When a Zn atom (neighbours O at 1.91, 1.91 and 1.92 Å; H at 1.80 Å; nearest metal Zn at 2.84 Å; 1.8 Å from the defect) at an O vacancy holding two H (charge +1; as two H on metals; the missing O was bonded to 1 In and 3 Zn; nearest metals In at 1.9 Å, Zn at 2.1 Å, Zn at 2.2 Å, Zn at 2.4 Å and In at 3.3 Å) in amorphous InZnO_x (In/Zn = 1/3) is calculated with DFT-r2SCAN (remark: a learned potential made the glass; the structure isn't a minimum in HSE06; this form is never the stable one in HSE06), the net s spin on the atom (in its PAW sphere) is -0.007 electrons, the net p spin on the atom (in its PAW sphere) is 0.012 electrons and the net d spin on the atom (in its PAW sphere) is 0.040 electrons.

When [Si(C3H2O4)2(OH)(H2O)]⁻ dissolved in water (octahedral, singlet, ligand bound by 4 carboxyl O; ligand, in any protonation state: malonate) is calculated with B3LYP-D4/C-PCM with no outer waters, the O-H bond length of the most positive H is 0.973 Å, the zero-point energy is 403.1 kJ/mol and the coordination number of Si is 6.

We ran harmonic transition-state theory on RPBE//rev-vdW-DF2 on the surface reaction CCHCHCCHC(ads) → CHCCHCHC(ads) + C(ads) on Si-terminated C49-TiSi2(021) (indexed with a < c < b) and found that its log10 of the forward rate constant in s⁻¹ (200 °C) is -4.3, its log10 of the forward rate constant in s⁻¹ (300 °C) is -1.2, its log10 of the forward rate constant in s⁻¹ (400 °C) is 0.9 and its log10 of the backward rate constant in s⁻¹ (300 °C, per site at unit coverages) is -1.6.

We ran RPBE on C at the symmetric Σ17 [001] tilt grain boundary with (530) boundary plane in bcc Mo (areal solute density 1/0.87 nm⁻²) (remark: only its sign in r2SCAN was checked against measurements) and found that its Rice-Wang change in the work of separation per solute atom (negative if embrittling) (solute at its most stable site on either fracture surface) is -0.33 eV.

We ran scalar-relativistic LDA on an isolated system of one neutral helium atom and one neutral indium atom (lowest-lying state found, measured from the free-atom dissociation limit) (remark: not checked against measurements) and found that its interaction energy (0.07 Å apart) is 11399.9 eV, its interaction energy (0.1 Å apart) is 6610.1 eV, its interaction energy (0.125 Å apart) is 4560.9 eV, its interaction energy (0.15 Å apart) is 3317.2 eV, its interaction energy (0.2 Å apart) is 1968.5 eV and its interaction energy (0.25 Å apart) is 1278.0 eV.

When SiF2N(CH3)2 adsorbed on Si-terminated NbSi2(10-12) is calculated with r²SCAN+rVV10//rev-vdW-DF2 (remark: the same calculation in rev-vdW-DF2 missed its lab check), the formation energy (against CH4(g), NH3(g), SiH4(g), HF(g) and H2(g)) is -2.75 eV.

We ran r²SCAN ΔSCF on r²SCAN+rVV10 geometries on an O atom (bonded to H and C) of intact adsorbed ethylene glycol on bare Cu(111) slab (surface coverage 1.14 nm⁻²) (remark: not checked against measurements) and found that its core-level O 1s binding-energy shift (relative to O bonded to H and C in gaseous glycol, 1.43 Å from its heavy neighbour, after adding the adsorbate-free surface's work function) is -1.77 eV, its initial-state part of the O 1s shift (relative to O bonded to H and C in gaseous glycol, 1.43 Å from its heavy neighbour, after adding the adsorbate-free surface's work function) is 0.81 eV and its final-state (screening) part of the O 1s shift (relative to O bonded to H and C in gaseous glycol, 1.43 Å from its heavy neighbour, after adding the adsorbate-free surface's work function) is -2.58 eV.

When the reaction O-H* + Ru(tmm)(CO)3 → O-Ru(CO)3(tmm·H)* (Ru(tmm)(CO)3 = tricarbonyl(trimethylenemethane)ruthenium) at a full inhibitor layer of CF3COOH (bound by CF3COOH + OH* → C2O2F3* + H2O; 3.4 per nm²), less one molecule per cell, on a-SiO2 slab with 4.1 surface OH per nm² (in-plane cell area 1.45 nm²) is calculated with r²SCAN+rVV10 (remark: not checked against measurements; from a constrained structure, not a true saddle; one patch of a glass that a learned potential made; the slab has a lower form), the transition-state energy (relative to the separated reactants) is 0.64 eV, the activation barrier (from the adsorbed state) is 1.29 eV and the shift of the transition-state energy by the inhibitor (inhibited less uninhibited surface, each at its best site) is 0.47 eV.

When the reaction Sb(OH)3(g) + e⁻ → Sb(OH)2⁻(g) + OH(g) is calculated with ωB97M-V//ωB97X-D3(BJ) (remark: not checked against measurements), the thermochemical threshold energy at 0 K is 2.76 eV.

We ran r²SCAN+rVV10 on a slab model of the orthorhombic Pca21 Hf0.5Zr0.5O2 (011) surface (free-standing, 8 cation layers) (c-axis polarization, alternating hafnium and zirconium planes, NH3 uptake of 3 per 37 Å² per side) (remark: not checked against measurements) and found that its spacing between cation layers 7 and 8 (counted from the polarization's positive face) is 1.683 Å.

When an O atom (neighbours Zn at 2.05 Å (which has 5 O), In at 2.11 Å (4 O), In at 2.28 Å (6 O), In at 2.32 Å (4 O); 2.62 Å from the defect) at an O vacancy holding two H (charge 0; as two H on metals; the missing O was bonded to 4 In; nearest metals In at 2.1 Å, In at 2.2 Å, In at 2.2 Å, In at 2.3 Å and Zn at 3.5 Å) in amorphous In-Zn oxide (In:Zn = 1:1) is calculated with HSE06 on r²SCAN geometries (remark: such values missed their lab check; a learned potential made the glass), the quadrupole coupling C_Q of ¹⁷O is 2.53 MHz and the field-gradient asymmetry η is 0.25.

We ran r²SCAN-D4//ωB97X-D3(BJ) on the gas-phase dissociative ionization e⁻ + SiPh(OMe)3 → Si(OMe)3 + Ph⁺ + 2 e⁻ (remark: not checked against measurements) and found that its thermochemical threshold energy at 0 K is 12.45 eV.

We ran optB88-vdW//r²SCAN+rVV10 on the reaction MoCl5 → MoCl4* + Cl* at a full inhibitor layer of acetic acid (bound by AcOH → C2H3O2* + ½ H2; 7.2 per nm²) on Pt(111) (clean surface) (in-plane cell area 1.67 nm²) (remark: not checked against measurements; a surface atom is drawn up, over an unknown barrier; includes a rearrangement of the surface; the inhibitors move aside, over an unknown barrier) and found that its reaction energy (from the separated reactants to the adsorbed products) is -0.22 eV.

When the initial uptake of HfCl4 after the inhibitor acetic acid (100 Pa; a layer with a one-molecule gap in each cell wherever it stays) on disordered RuO2 layer on Ru(0001), with 3.8 OH per nm² (a model of ruthenium's native oxide) versus amorphous SiO2 with 4.1 OH per nm² (precursor partial pressure 10 Pa) is calculated with transition-state theory on r²SCAN+rVV10 (no better than guessing on published processes) (remark: this method missed its lab check on sticking probabilities; first steps on ideal surfaces, not a film's selectivity; one patch of a glass that a learned potential made; the slab has a lower form; this approach missed its lab check on selectivity; uptake on SiO2 may be too low; uptake on oxidised Ru is rough), the log10 of the uptake rate on oxidised Ru over that on SiO2 (150 °C) is 0.0 and the log10 of the uptake rate on oxidised Ru over that on SiO2 (250 °C) is 0.2.

We ran DFT-HSE06 on orthorhombic tungsten phosphide (relaxed using the r2SCAN functional, b the shortest axis and c the longest) and found that its ballistic conductance per area (across the (111) plane) is 0.418 ×10¹⁵ S/m².

When the 10 O atoms (those within 4 Å of the defect) at interstitial H (charge -1; as H on metal; nearest metals Zn at 1.6 Å, Zn at 1.8 Å, In at 2.9 Å, Zn at 3.0 Å and In at 3.3 Å) in a-InGaZnO (In:Ga:Zn = 1:1:4) is calculated with DFT-r2SCAN (remark: not checked against measurements; a learned potential made the glass; usually not the lowest form at this charge; without the cell's charged background, about 0.2 eV higher per unit of positive charge), the mean initial-state O 1s binding-energy shift (relative to the same atoms without the defect) is -0.16 eV.

We ran RPBE on r²SCAN+rVV10 geometries on a short-circuited Mo(110)/Hf0.5Zr0.5O2(001)/Mo(110) capacitor with a polar Pca2_1 film (8 cation planes thick, ordered alloy, bcc Mo strained to fit the film, abrupt single-domain model, polarization counted from cubic fluorite, with Ti in place of all the outermost cations at its top interface, polarized away from the top interface) (remark: not checked against measurements) and found that its shift of the top interface's electron barrier from the stoichiometric interface's is -0.29 eV.

We ran ωB97X-D3(BJ) on the transition state of the gas-phase silylation Pt(CH3)2(cod) + SiH4 → Pt(SiH3)(CH3)(cod) + CH4 (singlet path, step 1 of 2; cod: 1,5-cyclooctadiene) and found that its magnitude of the imaginary frequency is 120 cm-1, its Pt-H distance (additional bond between the two reactants) is 1.84 Å, its Pt-H Mayer bond order (additional bond between the two reactants) is 0.24 and its total Hirshfeld charge on the first reactant's atoms is 0.05 e.

We ran DFT-HSE06 on a P(As) center in ordered In0.75Al0.25As (space group P-43m) (ordered alloy, chemical potentials referenced to the elemental phases) (remark: not checked against measurements) and found that its formation energy with Fermi level in mid gap is -0.03 eV, its most stable charge with Fermi level in mid gap is 0.00 e and its formation energy with Fermi level at valence band top (charge 0) is -0.03 eV.

When the reaction Zn* + NMe3(g) → Zn(NMe3)* at a top Zn atom (originally bonded to 4 F and 1 O) on fluorinated (10-10)-oriented wurtzite ZnO, fluorine areal density 11.9×10¹⁴ cm⁻² (1.34 nm² slab cell) is calculated with ωB97M-V//r²SCAN+rVV10 (remark: not checked against measurements; a state may be metastable; the surface is metastable, as it has a lower form), the reaction energy of the ligand's uptake is -1.24 eV.

We ran r²SCAN+rVV10 on the reaction H* + H* → H2(g) (recombinative desorption) at the two atoms of one dimer (Si-H and Si-H) on otherwise clean Si(001)-2×1 at ε∥ = +3.0% (in-plane supercell area 2.51 nm²) and found that its H-H distance at the transition state (a bond that the reaction forms) is 0.96 Å, its Si-H distance at the transition state (a bond that the reaction breaks, shorter of two) is 1.68 Å, its Si-H distance at the transition state (a bond that the reaction breaks, longer of two) is 2.07 Å and its lower bound on the transition state's imaginary frequency is 782 cm-1.

We ran DFT-r2SCAN on a Zn atom (bonded to 4 O; 4.00 Å from the defect) at an O vacancy holding two H (charge 0; as two H on metals; the missing O was bonded to 2 Ga and 1 Zn; nearest metals Ga at 1.8 Å, Zn at 2.0 Å, Zn at 2.5 Å, Zn at 2.6 Å and Zn at 3.5 Å) in amorphous GaZnO_x (Ga/Zn = 1/2) (remark: such values missed their lab check; a learned potential made the glass; includes a lasting rearrangement of the glass) and found that its quadrupole coupling C_Q of ⁶⁷Zn is 21.3 MHz and its field-gradient asymmetry η is 0.34.

We ran ωB97M-V/SMD//B3LYP-D4 on the aqueous-phase Si-Si bond-breaking reaction of HF2⁻ with SiH2-SiH2 in cyclic SiH2(SiH2)4 (a model compound for amorphous Si) (extra explicit waters: 3, etchant: 1 M, mechanism: associative) (remark: this method missed its lab check) and found that its Gibbs energy of the reactant complex relative to the separated reactants (25 °C) is 28.2 kJ/mol, its Gibbs energy of the first transition state relative to the separated reactants (Si-F forms and 2 H transfers, 25 °C) is 66.1 kJ/mol, its Gibbs energy of the first intermediate relative to the separated reactants (adduct, 25 °C) is 52.8 kJ/mol, its Gibbs energy of the second intermediate relative to the separated reactants (with the bond broken and a new group on the center, 25 °C) is 77.7 kJ/mol and its Gibbs energy of the product complex relative to the separated reactants (25 °C) is -73.1 kJ/mol.

When bond cleavage in CH3OH* yielding CH2OH* and H* on the (0001) facet of Ru after preadsorption of 1.3 C5H4Et per nm² (slab cell with a surface area of 1.59 nm²) is calculated with harmonic transition-state theory on optB88-vdW//rev-vdW-DF2 (remark: the same calculation in rev-vdW-DF2 missed its lab check on clean surfaces' barriers; any barrier to entering the layer is left out), the log10 of the reaction probability per collision from the gas (300 °C, if the layer doesn't block it) is -4.6.